ZnBeSi2N4 in I-4 / HSE06 / valence band complexity factor Nv*K* from HSE06 3.4 / smallest eigenvalue of the HSE06 hole effective mass tensor 1.57 mₑ / HSE06 hole effective mass along the heaviest direction 16.89 mₑ / minimum vertical separation between the two highest valence bands near the VBM (HSE06) 0.14 eV / assured hole Fermi surface complexity factor (HSE06) 3.0 / assured HSE06 hole DOS effective mass 4.16 mₑ
MgNi2Ge2 in Cmcm, (001) surface / RPBE / Ead of C using RPBE 2.786 eV / ΔE_ads(CH3) at the RPBE level 0.55 eV / ΔE(*C) − ΔE(*CH3) (GGA-RPBE) 2.23 eV